ωB97M-V//ωB97X-D3(BJ) run on gaseous Ru((CH3)3CNH)Cl3 finished: S–T gap (E_triplet − E_singlet) = 36.2 kJ mol⁻¹